Mg2ZnTe3 (space group Cc) by G0W0@r2SCAN → one-shot GW band gap 3.51 eV